Simulation summary

In experiments on Cu3Sn (phase not stated), the thermal conductivity is 70.4 W/(m K). Within r2SCAN meta-GGA, epsilon-Cu3Sn in Cmcm, no. 63 (at 300 K) (remark: metallic, and in good metals electrons carry most of the heat; the lattice part leaves out scattering by electrons, so may be too high) is found to have a lattice thermal conductivity of 1.5 W/(m K), an isotopically pure lattice thermal conductivity of 1.5 W/(m K), a lattice thermal conductivity in 100 nm grains of 1.5 W/(m K), a lattice thermal diffusivity of 0.54 mm²/s, an isochoric heat capacity of 2.84 MJ/(m³ K) and a heat capacity weighted anharmonic linewidth percent of frequency of 5.2. Al5Sb3Te3 in Pmm2 (at 300 K) was studied in r2SCAN+rVV10, where its lattice thermal conductivity (a) equals 13 W/(m K), its lattice thermal conductivity (b) equals 5.2 W/(m K) and its lattice thermal conductivity (c) equals 6.7 W/(m K). Within r2SCAN meta-GGA, Al2 Ca3 O18 Se6 in R-3c, no. 167 (at 300 K) is found to have a lattice thermal conductivity (a) of 3.3 W/(m K), a lattice thermal conductivity (b) of 3.3 W/(m K) and a lattice thermal conductivity (c) of 2.6 W/(m K). olivine-type NaLuSiO4 (at 600 K) was studied in r2SCAN meta-GGA, where its lattice thermal conductivity equals 3.1 W/(m K), its isotopically pure lattice thermal conductivity equals 3.1 W/(m K), its lattice thermal conductivity in 100 nm grains equals 2.4 W/(m K), its lattice thermal diffusivity equals 1.0 mm²/s, its isochoric heat capacity equals 2.95 MJ/(m³ K) and its heat capacity weighted anharmonic linewidth percent of frequency equals 3.5.